Computed values

## hydroxylated monoclinic HfO2(-111), with 2.3 terminal OH and 2.3 bridging OH per nm², band of the rock of CH3 bonded to S (2 modes per cell) at the reacting site after the step OH* + MeSO3H → O3SMe* + H2O, 1.3 nm² cell
r²SCAN+rVV10 results
remark: such values missed their lab check in r2SCAN+rVV10; the product may have lower forms
harmonic wavenumber of the band's lowest mode: 980 cm-1
harmonic wavenumber of the band's highest mode: 985 cm-1

## H–Si(100)(2×1) with one Si–H bond per dimer atom, band of the antisymmetric C-H stretch of CH3 bonded to C (12 modes per cell) at the reacting site after the step Si-H* + Mo(NtBu)2(NMe2)2 → Si-Mo(NtBu)2(NMe2)* + HNMe2, simulation cell of 1.2 nm²
r²SCAN+rVV10 results
remark: the product may have lower forms
harmonic wavenumber of the band's lowest mode: 3085 cm-1
harmonic wavenumber of the band's highest mode: 3118 cm-1
harmonic wavenumber (as seen by a field normal to the surface): 3105 cm-1
harmonic wavenumber (as seen by a field parallel to the surface): 3098 cm-1

## α-cristobalite SiO2(101) surface with 4.9 single silanol groups per nm², band of the rock of CH3 bonded to C (mixed with the twist of CH2 bonded to C and Zn; 2 modes per cell) at the reacting site after the step Hf-O-H* + ZnEt2 → Hf-O-ZnEt* + C2H6 (earlier: HfCl4 binds at O-H and loses Cl as HCl, then H2O replaces the grafted group's Cl with OH, releasing HCl (three times)), simulation cell of 1.6 nm²
r²SCAN+rVV10 results
remark: such values missed their lab check in r2SCAN+rVV10; the product may have lower forms
harmonic wavenumber of the band's lowest mode: 941 cm-1
harmonic wavenumber of the band's highest mode: 962 cm-1

## hydroxylated α-Al2O3(0001) (15.3 bridging OH/nm²), band of the O-H stretch of OH bonded to Hf (3 modes per cell) at the reacting site before the step O-H* + O-Hf(OH)3* → (O)2Hf(OH)2* + H2O (earlier: HfCl4 binds at O-H and loses Cl as HCl, then H2O replaces the grafted group's Cl with OH, releasing HCl (three times)), simulation cell of 1.4 nm²
r²SCAN+rVV10 results
remark: such values missed their lab check in r2SCAN+rVV10
harmonic wavenumber of the band's lowest mode: 3843 cm-1
harmonic wavenumber of the band's highest mode: 3866 cm-1
harmonic wavenumber (as seen by a field normal to the surface): 3858 cm-1
harmonic wavenumber (as seen by a field parallel to the surface): 3849 cm-1

## clean (0001) surface of ruthenium, band of the antisymmetric C-H stretch of CH3 bonded to Ga (4 modes per cell) at the reacting site after the step GaMe3 → GaMe2* + Me*, simulation cell of 1.0 nm²
r²SCAN+rVV10 results
remark: such values missed their lab check in r2SCAN+rVV10; the product may have lower forms
harmonic wavenumber of the band's lowest mode: 3088 cm-1
harmonic wavenumber of the band's highest mode: 3118 cm-1

## β-Si3N4(0001) with 6.0 NH2 and 6.0 NH per nm², band of the scissor of NH2 bonded to Si (2 modes per cell) at the reacting site after the step N-H* + Ru(EtCp)(dmpd) → N-Ru(EtCp)* + Hdmpd (dmpd = 2,4-dimethylpentadienyl), 1.5 nm² cell
r²SCAN+rVV10 results
remark: such values missed their lab check in r2SCAN+rVV10; the product may have lower forms
harmonic wavenumber of the band's lowest mode: 1507 cm-1
harmonic wavenumber of the band's highest mode: 1511 cm-1

## AlN(10-10), with one OH on each top Al and one H on each top N, band of the bend of NH bonded to three Al (the lower in wavenumber of 2 such; 3 modes per cell) at the reacting site before the step O-H* + MoO2Cl2 → O-MoO2Cl* + HCl, 0.9 nm² cell
r²SCAN+rVV10 results
harmonic wavenumber of the band's lowest mode: 931 cm-1
harmonic wavenumber of the band's highest mode: 963 cm-1

## θ-TaN(0001), with a full layer of NH in the places of the next N, band of the bend of NH bonded to three Ta (the highest in wavenumber of 3 such; 3 modes per cell), simulation cell of 0.9 nm²
r²SCAN+rVV10 results
remark: such values missed their lab check in r2SCAN+rVV10; an idealized termination
harmonic wavenumber of the band's lowest mode: 774 cm-1
harmonic wavenumber of the band's highest mode: 779 cm-1